Simulation summary

We ran PW91 on Cs2Se2Te (#36) (remark: doubtful: it includes the strain energy of another functional's geometry) and found that its energy of mixing from Cs2Te3 and Cs2Se3 in the Cc structure is -35.23 meV/atom.